transition-state theory on HSE06-D3(BJ)//r2SCAN+rVV10 gives the reaction O-H* + Hf(MeCp)2Me(OMe) → O-Hf(MeCp)2(OMe)* + CH4 (Hf(MeCp)2Me(OMe) = methoxo(methyl)bis(methylcyclopentadienyl)hafnium) on amorphous SiO2 with 4.1 OH/nm² (1.45 nm² slab cell, gas phase at 10 Pa) (remark: r2SCAN+rVV10 missed its lab check on sticking probabilities; a lower path may exist; one patch of a glass that a learned potential made; the reference surface relaxed to a lower form; the slab has a lower form; with estimated vibrations) an Arrhenius activation energy referenced to the adsorbed state at 250 °C of 0.83 eV, a log10 of the rate constant from the adsorbed state in s⁻¹ at 250 °C of 4.3, a log10 of the rate constant of the reverse reaction in s⁻¹ at 250 °C of -6.1 and a log10 of the probability of reaction per gas-surface collision at 250 °C of -0.4.
transition-state theory on optB88-vdW//r2SCAN+rVV10 gives the reaction Ru(tmm)(CO)3 → Ru(tmm)(CO)2* + CO* (Ru(tmm)(CO)3 = tricarbonyl(trimethylenemethane)ruthenium) at a full inhibitor layer of ethanethiol (bound by EtSH → C2H5S* + ½ H2; 6.3 per nm²), less one molecule per cell, on bare Ru(0001) slab (1.57 nm² slab cell, gas phase at 10 Pa) (remark: not checked against measurements; from a constrained structure, not a true saddle; the inhibitors move aside, over an unknown barrier; the top may be a constrained point on the way into the layer; with estimated vibrations) an Arrhenius activation energy referenced to the adsorbed state at 250 °C of 2.02 eV, a log10 of the rate constant from the adsorbed state in s⁻¹ at 250 °C of -6.6 and a log10 of the site-normalised forward rate (s⁻¹) at 250 °C, reverse step neglected of -15.9.
transition-state theory on rev-vdW-DF2//r2SCAN+rVV10 predicts that the reaction Ru(tmm)(CO)3 → Ru(tmm)(CO)2* + CO* (Ru(tmm)(CO)3 = tricarbonyl(trimethylenemethane)ruthenium) at a full inhibitor layer of butanethiol (bound by BuSH → C4H9S* + ½ H2; 5.6 per nm²), less one molecule per cell, on bare TiN(100) slab (1.78 nm² slab cell, gas phase at 10 Pa) (remark: not checked against measurements; a structure isn't fully relaxed; an upper limit; from a constrained structure, not a true saddle; the inhibitors move aside, over an unknown barrier; the reference layer relaxed to a lower form; the true top may be higher; with estimated vibrations) has an Arrhenius activation energy referenced to the adsorbed state at 250 °C of 2.79 eV, a log10 of the rate constant from the adsorbed state in s⁻¹ at 250 °C of -15.6 and a log10 of the probability of reaction per gas-surface collision at 250 °C of -30.6.
transition-state theory on r2SCAN+rVV10 gives the reaction HfCl4 → HfCl3* + Cl* at a full inhibitor layer of trimethoxy(phenyl)silane (bound by SiPh(OMe)3 → SiC9H13O3* + ½ H2; 1.3 per nm²), less one molecule per cell, on bare W(110) (1.48 nm² cell, gas at 10 Pa) (remark: not checked against measurements; with estimated vibrations) an Arrhenius activation energy referenced to the adsorbed state at 250 °C of 0.12 eV, a log10 of the forward prefactor in s⁻¹ at 250 °C, with the adsorbed state as the initial state of 13.1, a log10 of the rate constant from the adsorbed state in s⁻¹ at 250 °C of 12.0, a log10 of the rate constant of the reverse reaction in s⁻¹ at 250 °C of 11.3 and a log10 of the site-normalised forward rate (s⁻¹) at 250 °C, reverse step neglected of 4.1.
transition-state theory on ωB97M-V//r2SCAN+rVV10 gives the reaction O-H* + Hf(NO3)4 → O-Hf(NO3)3* + HNO3 on amorphous Al2O3 with 7.2 OH per nm² (1.11 nm² cell, gas at 10 Pa) (remark: r2SCAN+rVV10 missed its lab check on sticking probabilities; includes a surface proton's move; one patch of a glass that a learned potential made; other bonds change too; the slab has a lower form) an Arrhenius activation energy referenced to the adsorbed state at 250 °C of 1.09 eV and a log10 of the rate constant from the adsorbed state in s⁻¹ at 250 °C of 2.5.
transition-state theory on r2SCAN+rVV10 predicts that the reaction C2H2N3* + H2 → triazole + H* at a full inhibitor layer of 1,2,4-triazole (bound by triazole + NH2* → C2H2N3* + NH3; 3.4 per nm²) on amorphous Si3N4, surface groups: 4.3 NH2/nm² + 4.3 NH/nm² (1.16 nm² slab cell, gas phase at 10 Pa) (remark: this method missed its lab check on layers' densities and losses; its edge-sharing tetrahedra may be unusually reactive; one patch of a glass that a learned potential made; the slab has a lower form) has an Arrhenius activation energy referenced to the adsorbed state at 250 °C of 3.04 eV, a log10 of the forward prefactor in s⁻¹ at 250 °C, with the adsorbed state as the initial state of 13.0, a log10 of the rate constant from the adsorbed state in s⁻¹ at 250 °C of -16.2 and a log10 of the probability of reaction per gas-surface collision at 250 °C of -29.7.
transition-state theory on optB88-vdW//r2SCAN+rVV10 predicts that the reaction O-H* + Ru(EtCp)2 → O-Ru(EtCp)* + EtCpH (Ru(EtCp)2 = bis(ethylcyclopentadienyl)ruthenium) at a full inhibitor layer of butylphosphonic acid (bound by BuPO3H2 + OH* → PC4H10O3* + H2O; 3.3 per nm²), less one molecule per cell, on amorphous HfO2 with 6.7 OH per nm² (1.19 nm² cell, gas at 10 Pa) (remark: not checked against measurements; an unconfirmed saddle; one patch of a glass that a learned potential made; with estimated vibrations) has an Arrhenius activation energy referenced to the adsorbed state at 250 °C of 1.94 eV, a log10 of the rate constant from the adsorbed state in s⁻¹ at 250 °C of -6.4, a log10 of the rate constant of the reverse reaction in s⁻¹ at 250 °C of 12.2 and a log10 of the probability of reaction per gas-surface collision at 250 °C of -10.0.
transition-state theory on optB88-vdW//r2SCAN+rVV10 predicts that the reaction SiH3(NiPr2) → SiH2(NiPr2)* + H* (SiH3(NiPr2) = (diisopropylamino)silane) at a full inhibitor layer of butanethiol (bound by BuSH → C4H9S* + ½ H2; 5.9 per nm²), less one molecule per cell, on bare Mo(110) slab (1.54 nm² slab cell, gas phase at 10 Pa) (remark: not checked against measurements; from a constrained structure, not a true saddle; the top may be a constrained point on the way into the layer; with estimated vibrations) has an Arrhenius activation energy referenced to the adsorbed state at 250 °C of 1.29 eV, a log10 of the rate constant from the adsorbed state in s⁻¹ at 250 °C of -0.3 and a log10 of the probability of reaction per gas-surface collision at 250 °C of -12.8.
transition-state theory on ωB97M-V//r2SCAN+rVV10 gives the reaction O-H* + HfCp(NMe2)3 → O-Hf(C5H5)(NMe2)2* + HNMe2 (HfCp(NMe2)3 = (cyclopentadienyl)tris(dimethylamido)hafnium) on amorphous Si2N2O surface terminated with 1.7 NH2, 3.4 OH and 3.4 NH groups per nm² (1.18 nm² slab cell, gas phase at 10 Pa) (remark: r2SCAN+rVV10 missed its lab check on sticking probabilities; its edge-sharing tetrahedra may be unusually reactive; one patch of a glass that a learned potential made; the slab has a lower form) an Arrhenius activation energy referenced to the adsorbed state at 250 °C of 0.09 eV, a log10 of the rate constant from the adsorbed state in s⁻¹ at 250 °C of 11.7, a log10 of the rate constant of the reverse reaction in s⁻¹ at 250 °C of 4.8 and a log10 of the probability of reaction per gas-surface collision at 250 °C of 0.0.
transition-state theory on optB88-vdW//r2SCAN+rVV10 gives the reaction C11H19O2* + H2 → Hthd + H* at a full inhibitor layer of 2,2,6,6-tetramethyl-3,5-heptanedione (enol) (bound by Hthd → C11H19O2* + ½ H2; 1.3 per nm²) on bare Cu(111) slab (1.48 nm² slab cell, gas phase at 10 Pa) (remark: r2SCAN+rVV10 missed its lab check on layers' densities and losses) an Arrhenius activation energy referenced to the adsorbed state at 250 °C of 0.33 eV, a log10 of the rate constant from the adsorbed state in s⁻¹ at 250 °C of 8.1, a log10 of the rate constant of the reverse reaction in s⁻¹ at 250 °C of 2.8, an Arrhenius-form activation energy for release of the gaseous product from the surface at 250 °C of 1.23 eV, a log10(k_des/s⁻¹) of the gaseous product at 250 °C of 5.2 and a log10 of the probability of reaction per gas-surface collision at 250 °C of -6.1.